Computed values

Within r²SCANh, zinc-blende CdSe is found to have a theoretical minimum direct energy gap of 1.642 eV. Experimentally, it has a band gap of 1.7 eV (sphalerite, 300 K, direct).